Computed values

formula; space group; method; mean distance from Zr to its nearest neighbour [Å]
NaBiZr₂O₆; #12; PBE; 1.883